Compound; Space group; System; Theory; Remark; Classical electron capture barrier at charge +3 from the configuration coordinate diagram [eV]; Electron capture barrier from Marcus theory (initial charge state +3) [eV]; Nonradiative hole capture barrier in the Marcus approximation, charge state +2 before capture [eV]
InGaZnO4 (IGZO); P2/m; V_O-Hf_In complex, with its cations ordered, on the In site with 6 O neighbours at a mean 2.19 Å and the O site with 1 Ga + 3 In neighbours at a mean 2.15 Å, net spin 0 μB at charge +3 and 1 μB at charge +2; HISS; "one charge is never the lowest (negative U); the pair isn't bound at some charges; from an extrapolated curve; such barriers missed their lab check, and real ones can be far lower"; 0.05; 0.06; 1.16